{"formula": "K2MnP2", "sg": "Ibam, No. 72", "xc": "r2SCAN meta-GGA", "calculated density [g/cm³]": 2.34, "energy above the lowest-energy combination of other phases [meV/atom]": 123, "cohesive energy of the solid [eV per atom]": 2.86, "D(E_F) [per eV per atom]": 0.20}